Relaxed structures from a DFT study of interstitial O near the interface of SiO2 on Si(110)

They can include metastable forms and reference structures, such as a clean host or a free molecule. Learned potentials proposed many of the starting structures, and made any amorphous part.

A periodic cell (H6O74Si152, charge +1, net moment 1 μB), relaxed in r2SCAN:
232
Lattice="10.8886 0 0 0 11.5491 0 -0.1241 0.8352 31.0585" pbc="T T T"
Si 1.523 4.078 0.518
Si 1.522 0.304 0.598
Si 7.941 2.137 0.616
Si 7.974 6.066 0.629
Si 1.45 7.884 0.641
Si 2.872 6.02 0.681
Si 2.742 9.851 0.686
Si 6.632 0.195 0.822
Si 2.923 2.19 0.757
Si 6.687 4.117 0.835
Si 6.701 8.022 0.849
Si 8.085 9.915 0.792
Si 9.512 2.182 2.422
Si 0.038 4.095 2.42
Si 9.531 6.026 2.439
Si 0.029 0.278 2.477
Si 0.01 7.941 2.528
Si 9.551 9.894 2.61
Si 4.078 6.029 2.696
Si 4 9.87 2.679
Si 5.355 0.231 2.754
Si 4.063 2.196 2.78
Si 5.415 4.103 2.769
Si 5.396 7.977 2.768
Si 8.194 2.175 4.435
Si 8.201 6.025 4.444
Si 1.302 0.268 4.49
Si 1.294 4.113 4.458
Si 1.304 7.951 4.514
Si 8.193 9.881 4.545
Si 6.823 0.257 4.566
Si 2.648 2.187 4.607
Si 6.844 4.11 4.588
Si 2.664 6.024 4.552
Si 6.836 7.958 4.593
Si 2.647 9.877 4.569
Si -0.024 0.255 6.441
Si 9.504 2.184 6.405
Si 10.859 4.106 6.411
Si 9.502 6.038 6.416
Si 5.433 0.257 6.47
Si 4.062 2.191 6.484
Si 5.442 4.104 6.479
Si 4.062 6.031 6.456
Si -0.024 7.949 6.458
Si 5.434 7.951 6.485
Si 4.059 9.886 6.462
Si 9.511 9.885 6.481
Si 8.145 2.179 8.342
Si 1.338 4.113 8.344
Si 8.141 6.032 8.349
Si 1.345 0.263 8.368
Si 6.777 0.262 8.395
Si 2.708 2.183 8.399
Si 6.781 4.112 8.403
Si 2.711 6.028 8.38
Si 1.347 7.96 8.381
Si 6.773 7.962 8.416
Si 2.713 9.879 8.396
Si 8.141 9.878 8.394
Si 4.056 2.188 10.325
Si 9.504 2.186 10.267
Si -0.023 4.109 10.27
Si 5.423 4.106 10.325
Si 4.06 6.039 10.312
Si 9.502 6.043 10.273
Si -0.012 7.956 10.311
Si 5.425 7.957 10.347
Si 4.056 9.886 10.336
Si 9.509 9.884 10.308
Si -0.017 11.803 10.295
Si 5.421 11.804 10.319
Si 2.684 2.181 12.234
Si 8.144 2.179 12.193
Si 1.331 4.121 12.202
Si 6.786 4.116 12.24
Si 2.701 6.037 12.229
Si 8.147 6.039 12.199
Si 8.16 9.88 12.235
Si 1.329 11.805 12.233
Si 6.787 11.802 12.231
Si 1.334 7.965 12.256
Si 6.784 7.973 12.277
Si 2.701 9.882 12.268
Si 4.067 2.173 14.131
Si 9.519 2.183 14.095
Si -0.025 4.11 14.123
Si 9.498 6.05 14.12
Si 4.08 6.057 14.139
Si 5.419 11.806 14.148
Si 5.412 4.099 14.157
Si -0.019 7.961 14.194
Si 5.418 7.979 14.213
Si 4.035 9.892 14.222
Si 9.497 9.88 14.174
Si -0.023 11.802 14.164
Si 8.208 2.188 16.025
Si 1.454 4.097 15.957
Si 8.07 6.039 15.982
Si 2.714 6.053 16.035
Si 2.768 2.152 16.073
Si 6.779 4.084 16.066
Si 8.077 9.89 16.056
Si 1.319 11.838 16.104
Si 6.784 11.845 16.055
Si 1.297 7.957 16.164
Si 6.702 7.976 16.199
Si 2.668 9.887 16.172
Si 9.496 5.933 17.805
Si 9.626 2.318 17.929
Si 0.165 4.181 17.856
Si 4.114 2.169 18.02
Si 5.449 4.098 18.028
Si 4.021 5.972 17.981
Si 10.679 7.949 18.014
Si 9.414 9.948 17.961
Si -0.055 11.809 18.039
Si 5.461 11.79 17.999
Si 5.276 7.927 18.167
Si 3.994 9.967 18.153
O 8.572 2.754 19.123
O 8.57 5.511 19.11
H 3.206 2.165 19.206
O 0.987 4.327 19.29
O 3.08 5.931 19.327
O 8.526 10.069 19.349
O 6.439 11.709 19.32
O 6.361 4.125 19.409
O 0.861 11.598 19.388
O 3.136 10.284 19.532
O 6.065 7.669 19.608
Si 7.95 4.135 19.712
Si 1.887 5.314 20.219
Si 0.281 7.918 20.306
Si 1.775 10.659 20.347
Si 7.433 10.843 20.253
O 1.075 9.26 20.742
O 1.017 6.549 20.793
H 9.844 7.959 20.95
Si 6.077 8.2 21.132
O 6.648 9.713 21.102
O 8.323 4.129 21.256
O 8.107 11.882 21.288
O 2.474 4.477 21.454
O 1.984 11.479 21.705
O 4.594 8.259 21.796
O 6.942 7.223 22.111
O 4.942 3.996 22.338
O 3.123 2.085 22.406
Si 3.353 3.681 22.525
O 6.604 2.028 22.731
Si 8.735 4.62 22.72
Si 7.704 0.855 22.769
O 9.169 6.189 22.787
Si 2.068 0.976 22.93
O 9.981 3.763 23.253
Si 8.071 7.274 23.288
O 0.703 1.725 23.37
Si 6.082 3.422 23.351
Si 4.42 8.359 23.406
O 9.022 1.325 23.542
O 8.401 8.876 23.459
O 7.364 4.388 23.572
O 7.025 11.19 23.562
O 0.138 10.182 23.735
O 3.167 9.285 23.797
H 10.288 9.552 23.773
Si 10.218 2.318 23.948
O 4.131 6.874 24
O 5.794 8.965 24.041
O 2.94 4.067 24.053
Si 7.206 9.742 24.203
O 2.595 11.752 24.256
O 5.351 3.258 24.797
O 7.802 6.846 24.843
Si 2.39 10.257 24.829
O 0.793 9.879 25.009
Si 3.913 3.794 25.33
Si 3.614 6.681 25.53
O 10.148 2.533 25.561
O 2.012 6.918 25.615
O 7.592 9.951 25.757
O 10.274 7.129 25.896
O 9.042 4.862 26.113
O 4.036 5.222 26.09
Si 8.801 6.461 26.069
O 3.282 2.67 26.289
O 2.91 10.057 26.346
H 6.613 12.254 26.302
O 4.361 7.832 26.376
Si 9.472 3.428 26.727
Si 0.802 7.037 26.675
Si 6.769 10.891 26.809
Si 4.084 9.245 27.106
O 5.344 10.215 27.055
O 8.146 2.769 27.403
O 8.132 7.029 27.425
O 1.389 1.298 27.56
O 1.028 8.305 27.643
Si 2.661 2.277 27.713
O 0.874 5.771 27.665
O 10.484 3.584 27.986
O 7.506 10.899 28.246
O 9.891 12.024 28.348
O 2.187 3.629 28.479
O 9.702 9.418 28.498
O 3.745 1.478 28.619
Si 0.804 4.466 28.583
O 7.409 4.929 28.72
O 3.833 8.84 28.657
Si 0.569 12.111 28.735
Si 7.472 3.33 28.764
Si 7.426 6.529 28.778
Si 0.382 9.167 28.823
O 5.946 2.824 28.855
O 5.91 7.102 28.87
O 1.137 10.601 28.916
Si 8.961 10.805 28.883
Si 4.763 7.948 29.641
Si 4.814 2.044 29.685
O 8.32 2.882 30.089
O 0.568 4.853 30.142
O 8.303 6.976 30.084
O 0.703 1.323 30.165
O 0.508 8.479 30.284
O 5.526 0.872 30.546
O 3.785 6.94 30.453
O 8.883 10.879 30.496
O 5.516 8.962 30.649
H 3.567 10.696 30.61
O 4.023 3.026 30.703
H 5.602 5.006 30.765

A periodic cell (H6O74Si152), relaxed in r2SCAN:
232
Lattice="10.8886 0 0 0 11.5491 0 -0.1241 0.8352 31.0585" pbc="T T T"
O 2.244 5.087 0.092
Si 1.312 3.827 0.485
Si 1.493 0.299 0.608
Si 7.924 2.211 0.605
Si 7.988 6.126 0.628
Si 3.067 6.343 0.69
Si 1.447 7.994 0.714
Si 2.742 9.913 0.719
Si 6.646 0.259 0.84
Si 2.891 2.137 0.794
Si 6.674 4.189 0.83
Si 8.146 10.019 0.844
Si 6.799 8.139 0.853
Si 9.477 2.207 2.444
Si 0.041 0.338 2.51
Si 10.869 4.117 2.456
Si 9.522 6.072 2.455
Si 0.009 7.987 2.577
Si 4.126 6.076 2.741
Si 5.422 8.034 2.74
Si 4.012 9.914 2.7
Si 9.592 9.957 2.654
Si 5.363 0.279 2.771
Si 4.053 2.223 2.796
Si 5.415 4.132 2.772
Si 1.316 0.311 4.517
Si 8.179 2.203 4.463
Si 1.293 4.145 4.464
Si 8.189 6.065 4.456
Si 1.315 7.987 4.547
Si 6.817 0.284 4.592
Si 2.65 2.232 4.631
Si 6.842 4.135 4.594
Si 2.666 6.065 4.561
Si 6.843 8.004 4.585
Si 2.651 9.92 4.585
Si 8.197 9.928 4.564
Si 9.508 2.21 6.419
Si 10.857 4.143 6.419
Si 9.5 6.065 6.425
Si -0.023 0.291 6.458
Si 5.424 0.289 6.489
Si 4.067 2.223 6.503
Si 5.441 4.14 6.489
Si 4.062 6.056 6.464
Si 5.43 7.986 6.478
Si 10.86 7.983 6.477
Si 4.059 9.912 6.478
Si 9.517 9.915 6.497
Si 1.349 0.284 8.381
Si 6.778 0.284 8.406
Si 2.703 2.214 8.411
Si 8.141 2.209 8.352
Si 1.337 4.135 8.353
Si 6.783 4.134 8.41
Si 2.708 6.055 8.389
Si 8.136 6.062 8.357
Si 1.347 7.978 8.394
Si 6.772 7.982 8.412
Si 2.706 9.905 8.407
Si 8.135 9.906 8.401
Si 5.414 0.278 10.324
Si 4.054 2.204 10.332
Si 9.504 2.2 10.274
Si -0.03 4.132 10.278
Si 5.417 4.128 10.328
Si 4.059 6.053 10.316
Si 9.5 6.058 10.279
Si -0.018 7.976 10.319
Si 5.419 7.979 10.344
Si 4.057 9.9 10.341
Si 9.508 9.898 10.31
Si -0.023 11.824 10.301
Si 2.675 2.197 12.236
Si 8.137 2.193 12.196
Si 1.326 4.131 12.209
Si 6.783 4.124 12.239
Si 2.695 6.051 12.231
Si 8.14 6.053 12.204
Si 8.152 9.894 12.232
Si 1.327 11.813 12.237
Si 6.783 11.81 12.232
Si 1.333 7.974 12.259
Si 6.78 7.982 12.274
Si 2.696 9.897 12.27
Si 4.061 2.176 14.131
Si 9.513 2.185 14.098
Si -0.035 4.116 14.13
Si 4.076 6.06 14.137
Si 9.493 6.052 14.123
Si 5.412 11.816 14.145
Si 5.405 4.106 14.153
Si -0.03 7.968 14.19
Si 5.411 7.986 14.21
Si 4.032 9.896 14.223
Si 9.492 9.884 14.165
Si -0.031 11.808 14.164
Si 8.204 2.19 16.029
Si 1.442 4.093 15.967
Si 8.071 6.04 15.992
Si 2.699 6.052 16.028
Si 8.072 9.894 16.046
Si 2.753 2.151 16.069
Si 6.778 4.084 16.058
Si 1.306 11.834 16.111
Si 6.777 11.843 16.053
Si 1.288 7.953 16.155
Si 6.701 7.975 16.193
Si 2.654 9.883 16.17
Si 9.495 5.923 17.819
Si 9.621 2.316 17.937
Si 0.168 4.176 17.881
Si 4.103 2.163 18.009
Si 5.435 4.093 18.004
Si 4.009 5.965 17.964
Si 10.678 7.946 18.011
Si 9.404 9.936 17.951
Si 5.433 11.774 17.981
Si 3.975 9.949 18.15
Si -0.068 11.804 18.051
Si 5.269 7.913 18.153
O 8.562 2.75 19.131
O 8.568 5.504 19.128
H 3.204 2.17 19.203
O 0.994 4.319 19.32
O 3.084 5.926 19.325
O 8.489 10.023 19.327
O 6.397 11.665 19.312
O 6.341 4.123 19.39
O 0.851 11.596 19.403
O 3.119 10.261 19.538
O 6.056 7.615 19.591
Si 7.926 4.129 19.706
Si 1.898 5.321 20.23
Si 7.392 10.788 20.228
Si 0.273 7.916 20.3
Si 1.764 10.65 20.355
O 1.025 6.558 20.797
O 1.048 9.263 20.769
H 9.832 7.936 20.937
Si 6.084 8.127 21.119
O 6.615 9.657 21.085
O 8.249 4.112 21.262
O 8.063 11.835 21.255
O 2.502 4.524 21.488
O 1.982 11.462 21.723
O 4.612 8.147 21.811
O 6.984 7.155 22.076
O 3.103 2.112 22.384
O 4.965 3.982 22.372
Si 3.368 3.699 22.548
Si 7.686 0.791 22.742
O 6.615 1.992 22.749
Si 8.73 4.571 22.712
O 9.202 6.128 22.778
Si 2.098 0.974 22.935
O 9.973 3.676 23.191
Si 8.121 7.248 23.246
O 0.715 1.664 23.414
Si 6.099 3.384 23.378
Si 4.447 8.299 23.418
O 8.426 8.847 23.375
O 9.045 1.21 23.471
O 6.992 11.133 23.534
O 7.388 4.341 23.613
O 3.221 9.268 23.775
Si 10.193 2.24 23.91
O 5.843 8.872 24.03
O 2.973 4.06 24.089
O 4.101 6.846 24.062
Si 7.247 9.682 24.154
O 2.696 11.767 24.239
O 0.792 10.06 24.604
H 0.364 9.211 24.733
O 5.366 3.204 24.822
O 7.881 6.856 24.823
Si 2.389 10.26 24.75
Si 3.946 3.776 25.367
O 10.022 2.459 25.51
Si 3.659 6.66 25.615
O 7.676 9.903 25.698
O 2.052 6.805 25.803
O 10.36 7.121 25.917
O 9.088 4.862 26.076
O 4.132 5.199 26.13
Si 8.867 6.464 26.051
H 6.863 0.728 26.229
O 3.279 2.681 26.333
O 2.862 10.021 26.286
O 4.388 7.853 26.414
Si 9.402 3.391 26.672
Si 6.856 10.896 26.703
Si 0.814 6.967 26.824
O 5.349 10.349 26.753
Si 4.135 9.34 27.012
O 8.048 2.83 27.373
O 8.228 7.036 27.415
O 1.384 1.272 27.571
Si 2.638 2.272 27.745
O 1.043 8.271 27.739
O 10.457 3.454 27.887
O 0.714 5.75 27.869
O 7.491 10.813 28.191
O 9.868 11.991 28.317
O 2.121 3.616 28.502
O 9.695 9.392 28.544
Si 0.675 4.339 28.634
O 4.021 9.098 28.609
O 3.721 1.486 28.66
O 7.342 5.001 28.694
Si 0.54 12.096 28.74
Si 7.407 3.4 28.751
Si 7.484 6.595 28.77
O 6.024 7.295 28.834
O 5.882 2.894 28.858
Si 0.372 9.158 28.895
O 1.121 10.594 28.931
Si 8.932 10.783 28.88
Si 4.988 8.272 29.609
Si 4.79 2.081 29.714
O 8.271 2.947 30.061
O 8.366 6.977 30.09
O 0.659 1.306 30.172
O 0.264 4.467 30.197
O 0.492 8.515 30.372
O 5.847 9.296 30.51
O 8.853 10.93 30.483
O 5.542 0.926 30.56
O 4.078 7.406 30.606
H 3.558 10.708 30.634
O 3.985 3.051 30.731
H 5.58 5.087 30.766

A periodic cell (H6O74Si152), relaxed in HSE06:
232
Lattice="10.8886 0 0 0 11.5491 0 -0.1241 0.8352 31.0585" pbc="T T T"
Si 1.526 4.078 0.543
Si 1.525 0.302 0.642
Si 7.938 2.147 0.654
Si 2.868 6.027 0.702
Si 7.969 6.071 0.655
Si 1.45 7.887 0.678
Si 2.74 9.853 0.732
Si 2.919 2.192 0.791
Si 8.068 9.92 0.818
Si 6.628 0.205 0.852
Si 6.686 4.122 0.869
Si 6.696 8.021 0.877
Si 0.034 4.102 2.441
Si 0.021 0.284 2.505
Si 9.513 2.186 2.452
Si 9.529 6.028 2.46
Si 0.001 7.947 2.552
Si 9.549 9.896 2.625
Si 4.077 6.028 2.715
Si 4.004 9.871 2.715
Si 5.351 0.238 2.781
Si 4.067 2.199 2.806
Si 5.412 4.111 2.799
Si 5.388 7.981 2.79
Si 1.302 0.269 4.513
Si 8.192 2.183 4.459
Si 1.293 4.115 4.476
Si 8.197 6.031 4.462
Si 1.303 7.952 4.532
Si 6.828 0.258 4.585
Si 2.641 2.195 4.624
Si 6.847 4.11 4.608
Si 2.658 6.032 4.566
Si 6.838 7.957 4.607
Si 2.64 9.884 4.591
Si 8.189 9.887 4.559
Si 9.507 2.184 6.42
Si 10.855 4.114 6.423
Si 9.504 6.039 6.427
Si 5.429 0.264 6.479
Si 10.86 0.263 6.455
Si 4.065 2.191 6.492
Si 5.437 4.112 6.49
Si 4.064 6.031 6.461
Si 5.43 7.958 6.492
Si 10.861 7.957 6.469
Si 4.063 9.886 6.473
Si 9.514 9.885 6.49
Si 8.139 2.187 8.347
Si 1.343 4.113 8.347
Si 1.351 0.262 8.371
Si 6.779 0.262 8.398
Si 2.706 2.19 8.401
Si 6.782 4.112 8.406
Si 2.71 6.035 8.382
Si 8.136 6.04 8.352
Si 1.352 7.959 8.382
Si 6.776 7.961 8.418
Si 2.712 9.885 8.4
Si 8.136 9.885 8.395
Si 4.06 2.188 10.319
Si 9.509 2.185 10.263
Si -0.025 4.117 10.265
Si 5.42 4.113 10.32
Si 4.064 6.039 10.307
Si 9.507 6.043 10.265
Si -0.013 7.962 10.304
Si 5.423 7.964 10.344
Si 4.063 9.885 10.332
Si 9.513 9.883 10.3
Si -0.02 11.809 10.288
Si 5.419 11.811 10.315
Si 2.679 2.187 12.219
Si 8.143 2.184 12.182
Si 1.334 4.122 12.19
Si 6.791 4.116 12.225
Si 2.7 6.043 12.218
Si 8.149 6.044 12.188
Si 1.339 7.966 12.242
Si 8.161 9.884 12.222
Si 1.333 11.803 12.218
Si 6.793 11.8 12.219
Si 6.79 7.972 12.266
Si 2.701 9.888 12.255
Si 4.072 2.172 14.105
Si 9.526 2.182 14.076
Si -0.024 4.114 14.108
Si 5.41 4.103 14.132
Si 4.085 6.06 14.121
Si 9.504 6.051 14.101
Si -0.022 11.804 14.142
Si 5.42 11.811 14.127
Si -0.017 7.965 14.174
Si 5.42 7.984 14.197
Si 4.041 9.892 14.203
Si 9.501 9.878 14.155
Si 1.465 4.096 15.932
Si 2.774 2.153 16.042
Si 8.212 2.19 16.001
Si 6.791 4.083 16.027
Si 8.071 6.045 15.959
Si 2.717 6.057 16.016
Si 8.076 9.893 16.034
Si 6.789 11.845 16.031
Si 1.3 7.957 16.139
Si 2.668 9.888 16.148
Si 1.327 11.838 16.075
Si 6.703 7.976 16.183
Si 0.174 4.186 17.826
Si 9.501 5.929 17.773
Si 9.638 2.323 17.896
Si 9.416 9.957 17.934
Si 4.128 2.17 17.979
Si 5.466 4.094 17.979
Si 4.034 5.962 17.953
Si 10.672 7.953 17.982
Si -0.048 11.815 18.003
Si 5.463 11.787 17.97
Si 3.991 9.972 18.128
Si 5.271 7.928 18.15
O 8.605 2.753 19.109
O 8.586 5.503 19.084
H 3.228 2.18 19.17
O 0.989 4.33 19.264
O 3.112 5.886 19.31
O 8.54 10.096 19.329
O 6.426 11.694 19.301
O 6.379 4.111 19.358
O 0.861 11.608 19.357
O 3.138 10.305 19.509
O 6.05 7.671 19.598
Si 7.963 4.13 19.676
Si 1.897 5.306 20.189
Si 7.433 10.845 20.229
Si 0.294 7.918 20.263
Si 1.77 10.668 20.313
O 1.05 6.561 20.748
O 1.079 9.264 20.695
H 9.87 7.945 20.933
Si 6.086 8.199 21.119
O 6.667 9.704 21.08
O 8.302 4.131 21.229
O 8.083 11.887 21.278
O 2.453 4.478 21.446
O 1.948 11.477 21.686
O 4.613 8.261 21.8
O 6.951 7.227 22.104
O 4.912 3.964 22.326
O 3.071 2.082 22.389
Si 3.322 3.67 22.513
O 6.583 2.009 22.744
Si 8.705 4.606 22.696
Si 7.682 0.837 22.762
O 9.154 6.167 22.78
Si 2.028 0.966 22.914
O 9.934 3.734 23.241
Si 6.055 3.407 23.34
Si 8.073 7.262 23.287
O 0.665 1.707 23.373
Si 4.434 8.355 23.407
O 7.329 4.384 23.54
O 8.413 8.86 23.461
O 7.007 11.162 23.54
O 8.994 1.296 23.551
O 3.205 9.308 23.792
H 10.287 9.528 23.803
O 0.144 10.145 23.758
Si 10.181 2.3 23.95
O 2.922 4.054 24.043
O 4.104 6.882 24
O 5.816 8.929 24.049
Si 7.216 9.726 24.196
O 2.571 11.751 24.236
O 5.33 3.255 24.788
O 7.817 6.838 24.844
Si 2.406 10.258 24.822
O 0.818 9.851 24.988
Si 3.893 3.789 25.321
Si 3.597 6.683 25.531
O 10.112 2.531 25.56
O 1.998 6.916 25.637
O 7.612 9.959 25.74
O 10.269 7.117 25.933
O 9.027 4.858 26.127
O 4.021 5.22 26.071
Si 8.793 6.455 26.088
O 3.266 2.674 26.289
O 2.934 10.062 26.334
H 6.624 12.252 26.293
O 4.35 7.825 26.377
Si 9.464 3.429 26.742
Si 0.798 7.041 26.707
Si 6.789 10.889 26.797
O 5.369 10.201 27.03
Si 4.101 9.245 27.103
O 8.152 2.775 27.442
O 8.114 7.022 27.436
O 1.401 1.299 27.599
Si 2.668 2.285 27.725
O 0.881 5.785 27.701
O 1.024 8.312 27.665
O 10.499 3.596 27.976
O 7.53 10.898 28.226
O 9.906 12.023 28.387
O 2.194 3.64 28.475
O 9.713 9.424 28.528
O 3.768 1.503 28.619
Si 0.811 4.469 28.601
O 7.41 4.935 28.739
O 3.862 8.853 28.654
Si 7.478 3.339 28.803
Si 7.419 6.531 28.802
Si 0.583 12.109 28.774
O 5.954 2.838 28.891
O 5.904 7.099 28.889
Si 0.389 9.172 28.854
O 1.148 10.601 28.935
Si 8.965 10.807 28.905
Si 4.815 2.06 29.712
Si 4.764 7.955 29.659
O 8.322 2.901 30.126
O 8.292 6.976 30.105
O 0.719 1.312 30.201
O 0.58 4.838 30.16
O 0.518 8.492 30.311
O 3.769 6.964 30.463
O 8.845 10.877 30.508
O 5.522 0.891 30.572
O 4.003 3.029 30.718
O 5.522 8.96 30.665
H 3.562 10.692 30.653
H 5.602 5.011 30.798

A periodic cell (H6O74Si152, charge -1, net moment 1 μB), relaxed in HSE06:
232
Lattice="10.8886 0 0 0 11.5491 0 -0.1241 0.8352 31.0585" pbc="T T T"
Si 1.565 4.099 0.534
Si 1.539 0.32 0.637
Si 7.991 6.095 0.646
Si 7.972 2.175 0.654
Si 2.907 6.051 0.695
Si 1.476 7.898 0.695
Si 2.755 9.871 0.735
Si 6.669 0.221 0.845
Si 2.951 2.209 0.757
Si 8.095 9.927 0.822
Si 6.711 4.144 0.869
Si 6.712 8.039 0.883
Si 0.076 4.123 2.446
Si 0.052 0.309 2.517
Si 9.544 2.212 2.459
Si 9.556 6.043 2.456
Si 0.026 7.963 2.567
Si 9.58 9.917 2.629
Si 4.102 6.043 2.716
Si 4.024 9.892 2.716
Si 5.376 0.259 2.774
Si 4.076 2.21 2.795
Si 5.43 4.121 2.797
Si 5.404 7.998 2.797
Si 1.321 0.29 4.526
Si 8.214 2.202 4.461
Si 1.313 4.133 4.488
Si 8.217 6.046 4.457
Si 1.326 7.97 4.543
Si 6.847 0.277 4.582
Si 2.664 2.214 4.626
Si 6.864 4.126 4.608
Si 2.679 6.048 4.567
Si 6.86 7.976 4.607
Si 2.661 9.905 4.595
Si 8.21 9.907 4.558
Si 9.521 2.202 6.427
Si -0.018 4.132 6.431
Si 9.518 6.056 6.428
Si -0.013 0.281 6.463
Si 5.447 0.282 6.479
Si 4.081 2.209 6.496
Si 5.455 4.129 6.491
Si 4.081 6.049 6.464
Si -0.013 7.974 6.475
Si 5.449 7.975 6.494
Si 4.08 9.903 6.477
Si 9.528 9.903 6.493
Si 1.362 0.278 8.38
Si 6.79 0.279 8.402
Si 2.718 2.207 8.404
Si 8.151 2.204 8.353
Si 1.354 4.13 8.356
Si 6.794 4.13 8.41
Si 2.722 6.052 8.385
Si 8.148 6.058 8.355
Si 1.363 7.976 8.389
Si 6.787 7.978 8.423
Si 2.724 9.902 8.405
Si 8.148 9.902 8.399
Si 5.426 0.278 10.318
Si 4.066 2.204 10.324
Si 9.516 2.202 10.272
Si -0.017 4.133 10.274
Si 5.427 4.13 10.323
Si 4.07 6.055 10.313
Si 9.513 6.06 10.272
Si -0.005 7.978 10.311
Si 5.431 7.98 10.349
Si 4.069 9.901 10.339
Si 9.52 9.899 10.307
Si -0.012 11.825 10.296
Si 2.682 2.203 12.223
Si 8.147 2.2 12.19
Si 1.336 4.138 12.201
Si 6.794 4.132 12.229
Si 2.703 6.059 12.225
Si 8.152 6.06 12.196
Si 8.164 9.9 12.23
Si 1.335 11.818 12.229
Si 6.795 11.815 12.224
Si 1.341 7.982 12.251
Si 6.792 7.988 12.274
Si 2.705 9.903 12.263
Si 4.071 2.188 14.11
Si 9.523 2.196 14.089
Si -0.027 4.13 14.118
Si 5.409 4.119 14.133
Si 4.082 6.076 14.13
Si 9.502 6.066 14.113
Si 5.419 11.826 14.131
Si -0.019 7.981 14.181
Si 5.421 7.999 14.206
Si 4.039 9.906 14.214
Si 9.498 9.893 14.166
Si -0.024 11.818 14.152
Si 1.456 4.112 15.945
Si 2.766 2.168 16.044
Si 8.209 2.204 16.015
Si 6.786 4.097 16.027
Si 2.707 6.074 16.022
Si 8.069 6.058 15.973
Si 8.073 9.909 16.047
Si 6.782 11.859 16.036
Si 1.322 11.853 16.087
Si 1.288 7.973 16.151
Si 6.699 7.991 16.194
Si 2.662 9.901 16.159
Si 0.171 4.2 17.847
Si 9.491 5.939 17.795
Si 9.631 2.339 17.916
Si 4.115 2.182 17.979
Si 5.448 4.107 17.968
Si 4.021 5.977 17.959
Si 10.658 7.969 17.995
Si 9.409 9.98 17.952
Si -0.048 11.832 18.021
Si 5.448 11.797 17.971
Si 3.98 9.979 18.142
Si 5.265 7.938 18.163
O 8.597 2.77 19.125
O 8.578 5.508 19.103
H 3.215 2.198 19.168
O 6.361 4.121 19.34
O 0.991 4.338 19.28
O 3.102 5.898 19.314
O 8.54 10.139 19.346
O 6.417 11.71 19.292
O 0.862 11.625 19.373
O 3.123 10.31 19.518
O 6.046 7.672 19.598
Si 7.936 4.14 19.694
Si 1.894 5.321 20.21
Si 7.412 10.868 20.244
Si 0.273 7.928 20.279
Si 1.761 10.675 20.336
O 1.036 6.575 20.747
O 1.056 9.276 20.703
H 9.844 7.95 20.934
Si 6.085 8.197 21.129
O 6.647 9.71 21.059
O 8.212 4.135 21.251
O 8.023 11.925 21.293
O 2.454 4.513 21.47
O 1.938 11.46 21.716
O 4.611 8.264 21.797
O 6.964 7.22 22.083
O 3.034 2.102 22.353
O 4.888 3.975 22.382
Si 3.296 3.683 22.549
Si 8.658 4.603 22.715
Si 7.636 0.836 22.799
O 6.543 2.015 22.82
O 9.142 6.153 22.756
Si 2.019 0.983 22.925
O 9.891 3.704 23.196
O 0.623 1.685 23.329
Si 8.094 7.283 23.274
Si 6.015 3.417 23.417
Si 4.428 8.376 23.411
O 8.406 8.881 23.401
O 6.96 11.147 23.545
O 8.969 1.264 23.564
O 7.3 4.387 23.588
O 3.26 9.4 23.778
Si 10.152 2.287 23.934
O 4.016 6.923 23.983
O 5.839 8.886 24.038
O 2.864 4.022 24.074
Si 7.227 9.706 24.184
O 2.573 11.816 24.26
O 0.794 9.983 24.659
O 7.872 6.875 24.833
Si 2.369 10.295 24.794
O 5.266 3.269 24.851
H 0.452 9.12 24.905
Si 3.828 3.837 25.38
O 10.107 2.534 25.528
Si 3.494 6.753 25.523
O 1.912 7.031 25.619
O 7.628 9.943 25.726
O 10.338 7.159 25.899
O 3.99 5.298 26.035
O 9.053 4.884 26.07
Si 8.868 6.495 26.075
H 6.734 0.711 26.326
O 4.31 7.878 26.35
O 2.893 10.107 26.316
O 3.182 2.8 26.413
Si 9.536 3.482 26.716
Si 6.81 10.874 26.785
Si 0.791 6.934 26.882
O 5.346 10.263 26.946
Si 4.076 9.3 27.067
O 8.12 7.044 27.404
O 8.24 2.832 27.464
O 1.723 5.678 27.62
O 1.42 1.27 27.657
O 1.11 8.32 27.697
O 10.662 3.632 27.845
Si 2.616 2.34 27.852
O 10.739 6.127 28.153
O 7.528 10.804 28.229
O 9.895 11.981 28.381
O 9.738 9.377 28.535
O 3.792 1.534 28.649
Si 0.817 4.65 28.598
O 3.912 8.93 28.641
Si 7.534 3.379 28.806
O 2.106 3.558 28.755
O 7.421 4.971 28.764
Si 7.449 6.57 28.779
Si 0.566 12.087 28.801
O 6.021 2.837 28.897
O 5.932 7.144 28.875
Si 0.417 9.135 28.875
Si 8.973 10.75 28.897
O 1.139 10.586 28.994
Si 4.795 8.008 29.634
Si 4.869 2.071 29.711
O 8.375 2.948 30.14
O 8.294 7.025 30.103
O 0.644 1.271 30.249
O 0.569 4.888 30.218
O 0.52 8.49 30.357
O 3.801 7.027 30.46
O 8.851 10.841 30.503
O 5.579 0.889 30.563
O 5.557 8.994 30.665
H 3.59 10.707 30.668
O 4.106 3.03 30.77
H 5.62 5.041 30.806
